Simulation summary

single gas-phase pair of neutral Zn and Au atoms, lowest-energy electronic solution found, head-on encounter, energy as E_CM / scalar-relativistic PBE0 (remark: not checked against measurements) / closest-approach distance at 1 eV 1.932 Å / closest-approach distance at 3 eV 1.818 Å / closest-approach distance at 10 eV 1.622 Å / closest-approach distance at 30 eV 1.401 Å / closest-approach distance at 100 eV 1.139 Å / closest-approach distance at 300 eV 0.898 Å
single gas-phase pair of neutral Na and Cr atoms, lowest-energy electronic solution found, vs. two non-interacting atoms / scalar-relativistic PBE0 (remark: not checked against measurements) / interaction energy at a separation of 0.15 Å 9246.2 eV / interaction energy at a separation of 0.2 Å 5270.7 eV / interaction energy at a separation of 0.25 Å 3299.6 eV / interaction energy at a separation of 0.3 Å 2230.3 eV / interaction energy at a separation of 0.35 Å 1569.7 eV / interaction energy at a separation of 0.4 Å 1090.0 eV
interstitial H near the a-SiO2/a-InGaZnO4 interface (model 2), depth of 2.0 Å in amorphous SiO2 from interface 2, 1 O neighbor(s) in charge state +1, 1 Ga and 1 In neighbor(s) in charge state -1 / DFT-r2SCAN (remark: one site in one model; shallow levels aren't counted) / charge state stable throughout the band gap of amorphous InGaZnO4 1 e
dissociation of [Sn(OH)5(H2O)]⁻ into [Sn(OH)6]²⁻ and H⁺ in water / ωB97M-V/SMD//B3LYP-D4 with 12 explicit outer waters plus a DLPNO-CCSD(T) correction found without them (remark: the same calculation in ωB97M-V/SMD missed its lab check; the method's mean absolute error on like measurements is 1.9 log units) / acid ionization constant (pK_a) at 25 °C 9.3
a 4-atom Sn cluster on bare TiN(100), lowest form found, unreacted with the surface / DFT-PBEsol (remark: the same calculation in r2SCAN+rVV10 missed its lab check) / energy per atom to break the cluster up completely into isolated adatoms on the surface 0.34 eV / energy to remove one atom from the cluster as an isolated adatom 0.57 eV / energy cost of dividing into two surface-bound clusters with 2 and 2 atoms 0.19 eV
single gas-phase pair of neutral Ne and Ba atoms, pair potential normalized to the Coulomb repulsion of the bare nuclei, lowest electronic state obtained / scalar-relativistic r²SCAN (remark: not checked against measurements; the basis may hold a barely bound electron too tightly) / screening function φ(0.35 Å) 0.121
wurtzite AlN in P63mc, V_N-V_Al pair, charge +1, spin 1/2, about C1 symmetry, nucleus: N with 4 Al at 1.88 to 1.90 Å, 2.91 Å from the atom with the most spin, the lower in isotropic coupling's size of 2 such / r²SCAN on HSE06 geometries / ¹⁴N quadrupole coupling constant e²qQ/h -0.09 MHz / spin-up minus spin-down electron count in the atom's Voronoi cell 0.033 electrons
single gas-phase pair of neutral Cr and Kr atoms, lowest-energy electronic solution found, vs. two non-interacting atoms / scalar-relativistic ωB97M-V (remark: not checked against measurements) / interaction energy at a separation of 0.6 Å 825.6 eV / interaction energy at a separation of 0.7 Å 500.9 eV / interaction energy at a separation of 0.8 Å 309.0 eV / interaction energy at a separation of 0.9 Å 193.2 eV / interaction energy at a separation of 1 Å 124.2 eV / interaction energy at a separation of 1.1 Å 81.78 eV
hydroxylated α-cristobalite SiO2(101) with 4.9 single silanols per nm², reaction O-Mo(NMe2)3* → O-MoH(NMe2)2* + MeN=CH2 (β-hydride elimination; following O-H* + Mo(NMe2)4 → O-Mo(NMe2)3* + HNMe2; the grafted Mo is bonded to one O of the surface), 1.63 nm² simulation cell / r²SCAN+rVV10 (remark: not checked against measurements) / activation energy 0.81 eV / reverse barrier from the adsorbed products 0.31 eV
Si dangling bond back-bonded to two Si and one O near the interface of the HfO2/SiO2/Si(001) stack, d = 0.6 Å into Si, interface 1: upper Si(001)/SiO2 / DFT-r2SCAN (remark: one site in one model; the same calculation in HSE06 failed its lab check) / spacing of the (q/q−1) and (q+1/q) charge transition levels, U_eff = ε(q/q−1) − ε(q+1/q), at q = 0 0.96 eV
perovskite cell of 8 SrTiO3 units with 4 of its strontium atoms replaced by calcium, one quasi-random cell, (001) film at -1% biaxial strain, space group Pm / DFT-PBEsol (remark: not checked against measurements; for one orientation of the dopants) / lowest zone-center optical phonon frequency of the 40-atom cell without LO-TO splitting 40 cm^-1 / maximum zone-center optical frequency ω_max for the 40-atom cell excluding LO-TO splitting 823 cm^-1
a-InGaZnO (In:Ga:Zn = 5:1:3), O atom (neighbours Zn at 1.98 Å (which has 4 O), In at 2.15 Å (6 O), In at 2.20 Å (6 O); 2.67 Å from the defect) at interstitial H (charge -1; as H on metal; nearest metals Zn at 1.7 Å, In at 1.8 Å, Zn at 2.6 Å, Zn at 3.1 Å and Ga at 3.2 Å) / HSE06 on r²SCAN geometries (remark: such values missed their lab check; a learned potential made the glass; usually not the lowest form at this charge) / NQCC C_Q for ¹⁷O 5.28 MHz / asymmetry parameter of the nuclear quadrupole interaction 0.17
single gas-phase pair of neutral Ne and Zr atoms, lowest-lying state found, unrestricted orbitals / scalar-relativistic Hartree-Fock (remark: unlike r2SCAN's) / number of excess majority-spin electrons at a distance of 1.3 Å 2 / number of excess majority-spin electrons at a distance of 1.4 Å 2 / number of excess majority-spin electrons at a distance of 1.5 Å 2
amorphous InGaZnO4, O atom (bonded to 2 In and 1 Ga; 3.91 Å from the defect) at interstitial H (charge -1; as H on metal; nearest metals In at 1.8 Å, Zn at 2.0 Å, Ga at 2.9 Å, Ga at 3.0 Å and Ga at 3.2 Å) / DFT-r2SCAN (remark: not checked against measurements; a learned potential made the glass; usually not the lowest form at this charge; includes a lasting rearrangement of the glass; without the cell's charged background, about 0.2 eV higher per unit of positive charge; with the core hole its sign may differ) / initial-state O 1s core-level shift (CLS) from the mean O binding energy in the defect-free film -0.42 eV / O 1s BE shift (initial state only, same atom, defective minus pristine) 0.10 eV
reaction NbCl5(AsH3)(g) + e⁻ → NbCl4(AsH3)⁺(g) + Cl⁻(g) + e⁻ / r²SCAN-D4//ωB97X-D3(BJ) (remark: not checked against measurements) / thermodynamic energy threshold E_thr at 0 K 6.80 eV
a-InGaZnO (In:Ga:Zn = 1:4:1), O atom (bonded to 1 In and 3 Ga at 1.87 to 2.34 Å), non-defective cell, melt-quench realization 1 / r²SCAN with semicore states (remark: such values missed their lab check; a learned potential made the glass) / NQCC C_Q for ¹⁷O 3.59 MHz
clean Rh(111), surface Rh atom (bonded to 9 Rh, and to Ge and Cl of the adsorbate; 0.1 Å above the adsorbate-free surface's top heavy atom; one of 2 alike) beside reacted GeCl4 (split into Ge (on Rh) and 4 × Cl (on Rh)), adsorbed at an areal density of 1.01/nm² / r²SCAN ΔSCF on r²SCAN+rVV10 geometries (remark: its lab check passed, but had no case like this; other products may be lower) / BE(Rh 3d5/2) relative to the Fermi edge with single-line experimental calibration 306.95 eV / Rh 3d5/2 CLS relative to the substrate component -0.27 eV / Rh 3d5/2 core-level shift excluding final-state screening, relative to the same line of the substrate -0.39 eV / Rh 3d5/2 core-level shift from the substrate line (final-state part only) 0.12 eV
single Ca impurity atom in H-free SiOC glass with 9% C, q = +2, ensemble mean over amorphous models, lowest-energy site in each / DFT-r2SCAN (remark: the glass is a bond-switching model) / atoms-in-molecules (AIM) charge on Ca 1.72 e / net spin moment 0 μB
clean Ru(0001), reaction Hf(NO3)4 → HfN4O12* (with its ring open) at a full inhibitor layer of (dimethylamino)trimethylsilane (bound by SiMe3(NMe2) → SiC5H14N* + ½ H2; 1.9 per nm²), less one molecule per cell,, 1.57 nm² periodic slab model / r²SCAN+rVV10 (remark: not checked against measurements; other bonds change too) / energy change of reaction from isolated reactants to adsorbed products -10.03 eV
gas-phase dissociative ionization e⁻ + WCl5(SMe) → WCl5 + SMe⁺ + 2 e⁻ / r²SCAN-D4//ωB97X-D3(BJ) (remark: not checked against measurements) / thermodynamic energy threshold E_thr at 0 K 10.70 eV
diamond-cubic Ge in Fd-3m, As on Ge's site next to P on Ge's site, in its lowest form at each charge / DFT-HSE06 (remark: the pair may not be bound) / V_rel (q = +2, E_F = VBM) 0.4 Å³ / relaxation volume at charge +2, Fermi level at the bottom of the conduction band 16.6 Å³ / ∂E^f/∂ε_biax, (001) plane, tensile ε > 0, q = +2, E_F = VBM -2 meV/% / dE_f/dε (uniaxial stress ∥ [110], tensile ε > 0, q = +2, E_F = E_VBM) -1 meV/%
Br overlayer of adatoms on Al-terminated Al3Ta(110), periodic surface cell of 1.4 square nanometres / RPBE//rev-vdW-DF2 (remark: not checked against measurements; the surface itself rearranges; lies above a mixture of thinner and denser layers in rev-vdW-DF2) / adlayer formation energy per adsorbate at 7.2/nm², with gas-phase Br2 as the reference state -1.52 eV
B6 Ni12 Sr1 in R-3m, cell and coordinates from the r²SCAN meta-GGA / HSE06 + Boltzmann transport with a constant mean free path (remark: the same calculation in r2SCAN missed its lab check) / 1/(e·abs(mean R_H)) at 295 K 3.23 ×10²² cm⁻³ / Hall mobility at 295 K divided by the mean free path in nm 1.26 cm²/Vs
a-SiBCN containing 8 at.% H (Si28B24N54C8H10 cell), reaction B-N + NH3 → B-NH2 + H-N of one molecule with one B-N bond, at one 1.44 Å bond picked as typical, with the attacked B bonded to 2 N and 1 C, and the leaving N to 2 B and 1 Si at angles of 98° and 129° to the bond, before the molecule comes / r²SCAN+rVV10 (remark: the glass is a bond-switching model) / q_Bader(attacked B) 2.14 e / QTAIM charge of the leaving N atom -2.27 e
zinc blende ZnSe in F-43m / DFT-r2SCAN / lattice parameter a 5.667 Å [experiment: a = 5.67 Å (zincblende, 300 K)]
amorphous In-Zn oxide (In:Zn = 1:2), H atom (neighbours Zn at 1.79 Å (which has 4 O), Zn at 1.97 Å (4 O), In at 2.18 Å (5 O); nearest O at 2.37 and 2.52 Å) at interstitial H (charge 0; as H on metal; nearest metals Zn at 1.8 Å, Zn at 2.0 Å, In at 2.2 Å, Zn at 3.1 Å and Zn at 3.1 Å) / HSE06 on r²SCAN geometries (remark: a learned potential made the glass; the structure isn't a minimum in HSE06; this form is never the stable one in HSE06) / N_s↑ − N_s↓ in the atom's PAW sphere 0.195 electrons
Ca1 Sn1 Zn1 in P63/mmc, cell and coordinates from the r²SCAN meta-GGA / DFT-PBEsol / average Fermi velocity 6.39 ×10⁵ m/s
clean Cu(111), reaction aniline → NHPh* + H* (by N-H scission), 0.88 nm² periodic slab model / r²SCAN+rVV10 / d_TS(N–H) of the bond cleaved in the reaction 1.62 Å / lower limit on the imaginary-mode wavenumber at the TS 1073 cm^-1 / ZPE(TS) − ZPE(separated reactants) -0.26 eV
Al2 Cu1 in I4/mcm, Au diffusion via vacancies, substituting for Al, as a complex with a vacant Al site / RPBE on r²SCAN geometries (remark: not checked against measurements; an upper bound; activation energies built on it missed their lab check) / activation energy for migration in the [001] direction 0.44 eV / upper estimate of the hopping barrier for two-dimensional migration within the (110) plane 0.65 eV / upper bound on the migration barrier for three-dimensional diffusion 0.75 eV / peak energy of the highest impurity–vacancy exchange step, measured from the most strongly bound impurity–vacancy pair 0.31 eV
a-InGaZnO (In:Ga:Zn = 1:3:2), Ga atom (bonded to 4 O; 4.00 Å from the defect) at an O vacancy holding two H (charge 0; as two H on metals; the missing O was bonded to 2 Ga and 1 Zn; nearest metals Ga at 1.9 Å, Ga at 2.0 Å, Zn at 2.2 Å, Ga at 3.1 Å and Ga at 3.2 Å) / DFT-r2SCAN (remark: such values missed their lab check; a learned potential made the glass) / ⁷¹Ga QCC (C_Q) -13.3 MHz / asymmetry parameter of the nuclear quadrupole interaction 0.82
a-InGaZnO (In:Ga:Zn = 2:1:1), O atom (bonded to 4 In; 3.45 Å from the defect) at interstitial H (charge -1; as a hydroxyl; nearest metals In at 2.8 Å, In at 2.8 Å, In at 2.9 Å, In at 3.0 Å and In at 3.1 Å) / LAK on r²SCAN geometries (remark: such values missed their lab check; a learned potential made the glass; it may ionize in a larger cell; metals trap two of the electrons, and in HSE06 such forms are almost never as stable as charge +1; includes a lasting rearrangement of the glass) / NQCC C_Q for ¹⁷O -1.95 MHz
the reaction AlH2Cl* → AlH2* + Cl* on Al-terminated RuAl(100) / RPBE//rev-vdW-DF2 (remark: this method puts whole depositions too far uphill) / reaction energy with each species adsorbed separately 0.15 eV